{"formula": "Mg5In4", "sg": "I4/mmm", "xc": "r2SCAN", "Bader volume averaged over Mg sites [Å3]": 10.3, "Bader volume averaged over In sites [Å3]": 38.7}
{"formula": "orthorhombic Pb₃O₂(SO₄)", "sg": "Cmcm, #63", "xc": "r²SCAN+rVV10", "Bader volume averaged over Pb sites [Å3]": 25.9, "Bader volume averaged over S sites [Å3]": 3.5, "Bader volume averaged over O sites [Å3]": 15.6}
{"formula": "monoclinic RhP₃O₉", "sg": "Cc, #9", "xc": "r2SCAN", "Bader volume averaged over Rh sites [Å3]": 11.8, "Bader volume averaged over P sites [Å3]": 2.9, "Bader volume averaged over O sites [Å3]": 15.2}
{"formula": "tetragonal Cr₅Sb₄", "sg": "I4/m, #87", "xc": "r2SCAN", "Bader volume averaged over Cr sites [Å3]": 13.4, "Bader volume averaged over Sb sites [Å3]": 30.1}
{"formula": "Mg2ZnO3", "sg": "Cc", "xc": "r2SCAN", "Bader volume averaged over Mg sites [Å3]": 5.0, "Bader volume averaged over Zn sites [Å3]": 11.0, "Bader volume averaged over O sites [Å3]": 16.6}
{"formula": "triclinic C₆H₁₃Cl₂NO₂PtS", "sg": "P1̄, #2", "xc": "r²SCAN+rVV10", "Bader volume averaged over N sites [Å3]": 8.2, "Bader volume averaged over H sites [Å3]": 5.9, "Bader volume averaged over Pt sites [Å3]": 21.7, "Bader volume averaged over C sites [Å3]": 10.0, "Bader volume averaged over O sites [Å3]": 14.8, "Bader volume averaged over S sites [Å3]": 10.2}
{"formula": "NbRuZn4", "sg": "F-43m", "xc": "r2SCAN", "Bader volume averaged over Nb sites [Å3]": 14.9, "Bader volume averaged over Ru sites [Å3]": 18.7, "Bader volume averaged over Zn sites [Å3]": 12.3}
{"formula": "monoclinic Tl₃YSb₂S₆", "sg": "C2/m, #12", "xc": "r²SCAN+rVV10", "Bader volume averaged over Tl sites [Å3]": 29.2, "Bader volume averaged over Y sites [Å3]": 14.7, "Bader volume averaged over Sb sites [Å3]": 20.1, "Bader volume averaged over S sites [Å3]": 27.5}